With DD-r2SCANH with spin-orbit coupling, we obtain for GaInO3 II an excess of the least direct gap over the band gap by DD-r2SCANH of 0.23 eV.